[r2SCAN+U] K2MgFeF6 (space group Immm) (remark: the magnetic order is undecided): magnetic moment per atom = 0.00 μB/atom